Calculated properties

[transition-state theory on rev-vdW-DF2//r2SCAN+rVV10 (no better than guessing on published processes)] uncovered W(110) vs. NH2/NH-terminated amorphous Si3N4 (4.3 and 4.3 per nm² respectively), initial uptake of tetrakis(dimethylamido)molybdenum after the inhibitor acetic acid (100 Pa; a layer with a one-molecule gap in each cell wherever it stays), precursor partial pressure 10 Pa (remark: this method missed its lab check on sticking probabilities; first steps on ideal surfaces, not a film's selectivity; one patch of a glass that a learned potential made; the reference surface relaxed to a lower form; the slab has a lower form; this approach missed its lab check on selectivity; uptake on Si3N4 may be too low; uptake on W(110) is rough): log10 of the uptake selectivity for W(110) over Si3N4 (ratio of rates) at 150 °C = -11.1, log10 of the uptake selectivity for W(110) over Si3N4 (ratio of rates) at 250 °C = -9.2, log10 of the uptake selectivity for W(110) over Si3N4 (ratio of rates) at 350 °C = -7.9